Computed values

Task: estimate the rev-vdW-DF2 result for an ordered monolayer of the thiol C6HF5S (R-SH → RS* + ½ H2, R = pentafluorophenyl) on unmodified tantalum (110) (3.26 molecules per nm², 2 per cell) (remark: a ring has leant over, and binds through its carbons).
Answer: avg. no. of bonds to substrate 9.5 per molecule, average adsorbate–substrate bond length d(C–Ta) 2.40 Å, adsorbate fluorine to surface tantalum bond length 2.24 Å and average adsorbate–substrate bond length d(S–Ta) 2.57 Å

Q: What does rev-vdW-DF2 give for an ordered monolayer of C6H6O (R-OH → RO* + H*, R = phenyl, H* on a surface anion) on pristine MgO(100) (3.79 molecules per nm², 2 per cell) (remark: protons moved, so the layer isn't quite the equation's product)?
A: The avg. no. of bonds to substrate is 1 per molecule and the average adsorbate–substrate bond length d(O–Mg) is 2.12 Å.

Task: estimate the rev-vdW-DF2 result for an ordered monolayer of the amine C6H7N (R-NH2 → RNH2*, R = phenyl) on unmodified platinum (111) (3.75 molecules per nm², 1 per cell).
Answer: avg. no. of bonds to substrate 1 per molecule and adsorbate nitrogen to surface platinum bond length 2.20 Å